Simulation summary

ZnO (zinc(II) oxide), substitutional Cu impurity at the Zn site next to a substitutional F impurity at the O site (Cu_Zn–F_O), charge +1, spin 1/2, about Cs symmetry, nucleus: Zn with 4 O at 1.96 to 1.97 Å, 3.32 Å from the atom with the most spin, mean of 2 alike; PBEsol on HSE06 geometries; zinc-67 nuclear quadrupole coupling constant (NQCC) 3.29 MHz; site spin magnetisation (Voronoi-cell integration) 0.003 electrons
InGaZnO₄ (IGZO) (No. 10), In vacancy defect (Vac_In), Ga and Zn ordered in rows, charge -1, spin 1, on the In site with 6 O at a mean 2.19 Å, about C2h symmetry, nucleus: Zn with 5 O at 1.96 to 2.21 Å, 2.02 Å from the atom with the most spin, mean of 2 alike; PBEsol on HSE06 geometries (remark: this charge is never the stable one); zinc-67 nuclear quadrupole coupling constant (NQCC) -13.0 MHz; site spin magnetisation (Voronoi-cell integration) 0.046 electrons